{"compound": "bare Ru(0001) slab", "system": "reaction Ti(NMe2)4 → Ti(NMe2)3* + NMe2* (Ti(NMe2)4 = tetrakis(dimethylamido)titanium) at a full inhibitor layer of (dimethylamino)trimethylsilane (bound by SiMe3(NMe2) → SiC5H14N* + ½ H2; 1.9 per nm²), 1.57 nm² supercell", "method": "r2SCAN+rVV10", "remark": "the inhibitors move aside, over an unknown barrier", "q_Bader of the reacting Ru atom at the transition state [e]": -0.09, "q_Bader of the reacting Ti atom at the transition state [e]": 1.87, "q_Bader of the reacting N atom at the transition state [e]": -1.14}